Computed values

r2SCAN+rVV10 gives the etch step *Ta + *OH + HI(g) → *Ta-I + H2O(g) (HI turning OH into H2O) on noncrystalline Ta2O5 surface with 4.7 OH per 100 Å² (at a site with one Ta that starts bonded to O at 1.86, O at 1.90, O at 1.93, O at 1.97, O at 2.16 and O at 2.17 Å, 1.27 nm² cell) (remark: one patch of a glass that a learned potential made; the saddle covers only a later part of the step; the surface is metastable, as it has a lower form; charges from the smooth valence density) a QTAIM charge of the reacting Ta atom in the transition state of 2.94 e, a QTAIM charge of the reacting O atom in the transition state of -1.34 e, a QTAIM charge of the reacting I atom in the transition state of -0.65 e and a QTAIM charge of the reacting H atom in the transition state of 0.66 e.
r2SCAN+rVV10 gives the reaction MoO2Cl2 → MoO2Cl* + Cl* (dissociative adsorption) on bare cubic TaN(100), distorted (1.54 nm² cell) (remark: its electronic state is in doubt; other bonds change too; the ideal slab's distortion is peculiar to this cell; the saddle may be that of another motion) a Bader charge of reacting Ta (TS) of 1.80 e, a Bader charge of reacting Mo (TS) of 1.36 e and a Bader charge of reacting Cl (TS) of -0.69 e.